First-principles data

Co3CrO4(OH)4 (space group R3m) by r2SCAN+rVV10 → cell volume per atom 8 Å^3/atom
Cs2BaF4 (space group Cmmm) by r2SCAN meta-GGA → density 3.69 g/cm^3, E<sub>compound</sub> − E<sub>competing</sub> phases 85 meV atom⁻¹, cohesive energy of the solid 4.33 eV/atom
LiZrNSe (space group Pmmn) by HSE06 hybrid DFT → calculated minimum direct band gap 2.20 eV
NaZr2TiN4 (space group Cmmm) by r2SCAN meta-GGA → net magnetic moment μ 0.0 μB per atom
Ti<sub>2</sub>TcPd (space group Fm-3m) by PBEsol with the coupling to phonons → linear specific heat coefficient 11.75 mJ/(mol K²)
TlAsTe<sub>2</sub> (space group R-3m) by HSE06 hybrid DFT → calculated minimum direct band gap 0.71 eV
Y2O2(O2) (space group P-3m1) by HSE06 hybrid DFT → calculated minimum direct band gap 5.11 eV
Mg<sub>4</sub>GeTe<sub>5</sub> (space group I-4) by r2SCAN+rVV10 → net magnetic moment μ 0.0 μB per atom
KNa2Cu3P2 (space group R-3m), temperature: 300, doping: 20 by scattering in proportion to the density of states in r2SCAN → thermoelectric power for 10²⁰ electrons/cm³ at 300 K assuming a relaxation time inversely proportional to the density of states -82 μV/K, Seebeck coefficient α at 300 K for 10²⁰ cm⁻³ hole doping with relaxation time τ ∝ 1/DOS 78 μV/K
NaNbSe<sub>2</sub> (space group P6<sub>3</sub>/mmc) by r2SCAN meta-GGA → density 5.57 g/cm^3, E<sub>compound</sub> − E<sub>competing</sub> phases -31 meV atom⁻¹, cohesive energy of the solid 4.34 eV/atom
LiPtIn<sub>2</sub> (space group Fm-3m) by r2SCAN meta-GGA → net magnetic moment μ 0.0 μB per atom
C4A3 (Ca<sub>4</sub>Al<sub>6</sub>O<sub>13</sub>) (space group I-43m), gap: G0W0 by the Bethe-Salpeter equation (on r2SCAN's bands) → BSE binding energy of the lowest singlet exciton 1.153 eV, energy of the first bright exciton relative to the lowest singlet exciton 0.000 meV, energy difference ΔE between the first non-dark singlet state and the lowest singlet state 0.000 meV, first bright exciton's total oscillator strength 0.76 per nm³, oscillator strength of the first bright exciton along its strongest polarization direction 0.8 per nm³, exciton singlet–triplet splitting 212.9 meV
CuMg<sub>2</sub>I<sub>5</sub> (space group Cmcm) by HSE06 hybrid DFT → calculated E<sub>g</sub> 3.6 eV
MgPd<sub>2</sub>Sn (space group I4/mmm) by r2SCAN meta-GGA → solar absorptance of a flat surface 31 %, −ε<sub>1</sub>/ε<sub>2</sub> at 633 nm 1.00, power reflection coefficient at 633 nm 61 %, visible light transmittance of a film 10 nm thick 51 %, reflectance contrast between polarisations at 633 nm 2 points, middle principal plasma frequency normalised by the highest 1
K2NiF4-type dicalcium germanate (space group I4/mmm) by r2SCAN meta-GGA → optical permittivity ε<sub>opt</sub> 3.68, lowest zone-center optical phonon frequency 155 cm-1, max. Gamma-point phonon frequency (incl. LO/TO splitting) 808 cm-1, mean polar phonon frequency 187 cm-1
AcNi<sub>4</sub>Ge (space group P-6m2) by r2SCAN meta-GGA → ρ(300 K) 24 μΩ cm